Calculated properties

With vdW-DF-cx, we obtain for the (100) surface of MgTaNbO6 (P-421m) (4.7 Å film) (remark: doubtful: it includes the strain energy of another functional's geometry) a surface energy of 1.28 J m⁻².